DFT results

1. amorphous InGaZnO4 (a-InGaZnO4), O atom (of a hydroxyl; neighbours Zn at 2.07 Å (which has 5 O), Zn at 2.09 Å (5 O), In at 2.26 Å (7 O); H at 0.988 Å; 0.99 Å from the defect) at interstitial H (charge +1; as a hydroxyl; nearest metals Zn at 2.2 Å, Zn at 2.4 Å, Zn at 2.7 Å, In at 2.7 Å and In at 2.9 Å), 1 eV smearing, energy calibration from the experimental ZnO peak position: r²SCAN with a full core hole (remark: not checked against measurements; a learned potential made the glass) cross-section at the top of the only O K-edge NEXAFS peak 1.49 Mb
2. amorphous In-Ga-Zn oxide (In:Ga:Zn = 1:3:2), O atom (neighbours Ga at 1.88 Å (which has 4 O), Ga at 1.90 Å (4 O), Ga at 1.99 Å (5 O); 3.3 Å from the defect) at an O vacancy (charge +2; the missing O was bonded to 1 In, 1 Ga and 1 Zn; nearest metals Zn at 2.4 Å, In at 2.5 Å, Ga at 2.8 Å, Zn at 3.1 Å and Zn at 3.3 Å), 1 eV broadening, energy scale calibrated to ZnO's measured peak: r²SCAN with half a core hole (remark: not checked against measurements; a learned potential made the glass) O K-edge absorption cross section at the 1st of 3 peaks 1.26 Mb, oxygen K-edge photoabsorption cross section at peak 2 of 3 1.07 Mb, σ_peak (O K-edge XAS, peak 3 of 3) 0.85 Mb
3. amorphous Ga2O3 (a-Ga2O3), O atom (neighbours Ga at 1.82 Å (which has 4 O), Ga at 1.98 Å (5 O), Ga at 2.00 Å (5 O)), no defects, quench #4, broadening = 1 eV, energy calibrated to expt. ZnO peak: r²SCAN with half a core hole (remark: not checked against measurements; a learned potential made the glass) O K-edge absorption cross section at the 1st of 3 peaks 0.91 Mb, oxygen K-edge photoabsorption cross section at peak 2 of 3 0.88 Mb, σ_peak (O K-edge XAS, peak 3 of 3) 1.32 Mb
4. amorphous In-Ga-Zn oxide (In:Ga:Zn = 4:1:1), mean spectrum of 8 random O atoms, defect-free, quenched sample 2, 1 eV broadening, energy scale calibrated to ZnO's measured peak: r²SCAN with a full core hole (remark: not checked against measurements; a learned potential made the glass) O K-edge absorption cross section at the 1st of 2 peaks 0.91 Mb, oxygen K-edge photoabsorption cross section at peak 2 of 2 0.82 Mb
5. amorphous In-Ga-Zn-O (In:Ga:Zn = 1:3:6), O atom (neighbours Ga at 1.87 Å (which has 4 O), Zn at 1.97 Å (4 O), Zn at 1.97 Å (4 O), Zn at 2.25 Å (5 O)), no defects, quench #2, broadening = 1 eV, energy calibrated to expt. ZnO peak: LAK with a full core hole on r²SCAN geometries (remark: not checked against measurements; a learned potential made the glass) O K-edge absorption cross section at the 1st of 3 peaks 1.08 Mb, oxygen K-edge photoabsorption cross section at peak 2 of 3 0.83 Mb, σ_peak (O K-edge XAS, peak 3 of 3) 0.58 Mb
6. amorphous In-Ga-Zn oxide (In:Ga:Zn = 10:1:1), O atom (neighbours In at 2.17 Å (which has 6 O), In at 2.18 Å (5 O), In at 2.33 Å (7 O), In at 2.59 Å (6 O)), defect-free, quenched sample 2, 1 eV broadening, energy scale calibrated to ZnO's measured peak: r²SCAN with a full core hole (remark: not checked against measurements; a learned potential made the glass) O K-edge absorption cross section at the 1st of 3 peaks 1.20 Mb, oxygen K-edge photoabsorption cross section at peak 2 of 3 0.75 Mb, σ_peak (O K-edge XAS, peak 3 of 3) 0.52 Mb